First-principles data

[optB88-vdW on rev-vdW-DF2 geometries] bare m-WO₃(001) surface, ordered monolayer of the phosphonic acid C6H6F9O3P (R-PO(OH)2 → RPO3H* + H*, R = 1H,1H,2H,2H-perfluorohexyl, H* on a surface anion), 1.84 molecules per nm², 1 per cell (remark: this kind of calculation missed its lab check; such changes were mostly too negative; protons moved, so the layer isn't quite the equation's product): ΔΦ (vacuum level shift, no band bending) = -0.48 eV
[BEEF-vdW on rev-vdW-DF2 geometries] bare (101̄0)-oriented AlN surface, ordered monolayer of the thiol C4H10S (R-SH → RS* + H*, R = butyl, H* on a surface anion), 3.24 molecules per nm², 1 per cell (remark: this kind of calculation missed its lab check; such changes were mostly too negative): ΔΦ (vacuum level shift, no band bending) = -0.83 eV
[r2SCAN+rVV10 on rev-vdW-DF2 geometries] bare (110)-oriented RuAl surface, ordered monolayer of the carboxylic acid C7H5F9O2 (R-COOH → RCOO* + ½ H2, R = 1H,1H,2H,2H-perfluorohexyl), 3.19 molecules per nm², 2 per cell (remark: this kind of calculation missed its lab check; r2SCAN+rVV10's magnetism here may be an artefact; such changes were mostly too negative): ΔΦ = 0.83 eV
[BEEF-vdW on rev-vdW-DF2 geometries] hexagonal 4H-SiC(0001) with one OH per top-layer Si, ordered monolayer of the silanetriol C2H8O3Si (O-H* + R-Si(OH)3 → O-Si(OH)2R* + H2O, R = ethyl), 4.88 molecules per nm², 2 per cell (remark: this kind of calculation missed its lab check; on the hexagonally stacked one of this polytype's two terraces; such changes were mostly too negative; the silanes aren't cross-linked; the uncoated slab has two close forms, which differ in work function): ΔΦ (vacuum level shift, no band bending) = -0.15 eV
[r2SCAN+rVV10 on rev-vdW-DF2 geometries] bare Ta(110), ordered monolayer of the phosphonic acid C10H6F17O3P (R-PO(OH)2 → RPO3* + H2, R = 1H,1H,2H,2H-perfluorodecyl), 3.72 molecules per nm², 2 per cell (remark: this kind of calculation missed its lab check; such changes were mostly too negative): ΔΦ = -1.19 eV
[r2SCAN+rVV10 on rev-vdW-DF2 geometries] bare m-HfO₂(001) surface, ordered monolayer of the alcohol C10H5F17O (R-OH → RO* + H*, R = 1H,1H,2H,2H-perfluorodecyl, H* on a surface anion), 1.9 molecules per nm², 1 per cell (remark: this kind of calculation missed its lab check; such changes were mostly too negative; the surface may rebuild to a lower form; the reference surface relaxed to a lower form): ΔΦ (vacuum level shift, no band bending) = -0.57 eV
[optB88-vdW on rev-vdW-DF2 geometries] pristine Cu(110), ordered monolayer of the amine C4H11N (R-NH2 → RNH2*, R = butyl), 3.72 molecules per nm², 1 per cell (remark: this kind of calculation missed its lab check; such changes were mostly too negative; noisy by about 0.05 eV; a thicker slab binds a little more weakly): ΔΦ = -2.08 eV
[rev-vdW-DF2] clean tetragonal W₂N(001) with the β-Mo₂N structure, ordered monolayer of the thiol C8H18S (R-SH → RS* + ½ H2, R = octyl), 3.64 molecules per nm², 2 per cell (remark: this kind of calculation missed its lab check; such changes were mostly too negative): ΔΦ = -0.87 eV
[optB88-vdW on rev-vdW-DF2 geometries] bare (110)-oriented RuO₂ surface, ordered monolayer of the phosphonic acid C8H19O3P (R-PO(OH)2 → RPO3H* + H*, R = octyl, H* on a surface anion), 2.55 molecules per nm², 1 per cell (remark: this kind of calculation missed its lab check; r2SCAN+rVV10's magnetism here may be an artefact; such changes were mostly too negative; noisy by about 0.05 eV; without spin, though the layer may be magnetic): ΔΦ = -0.70 eV
[rev-vdW-DF2] clean wurtzite ZnO(101̄0) slab, ordered monolayer of the amine C4H11N (R-NH2 → RNH2*, R = butyl), 3.98 molecules per nm², 2 per cell (remark: this kind of calculation missed its lab check; such changes were mostly too negative): ΔΦ (vacuum level shift, no band bending) = -2.46 eV
[BEEF-vdW on rev-vdW-DF2 geometries] bare Au(111), ordered monolayer of the alcohol C18H38O (R-OH → RO* + ½ H2, R = octadecyl), 5.49 molecules per nm², 2 per cell (remark: this kind of calculation missed its lab check; such changes were mostly too negative; without the herringbone reconstruction): ΔΦ = -0.49 eV
[BEEF-vdW on rev-vdW-DF2 geometries] bare CoSi2(111), ending in a Si-Co-Si trilayer, ordered monolayer of the amine C18H39N (R-NH2 → RNH2*, R = octadecyl), 4.1 molecules per nm², 2 per cell (remark: this kind of calculation missed its lab check; such changes were mostly too negative; not every molecule is bonded to the surface): ΔΦ = -2.41 eV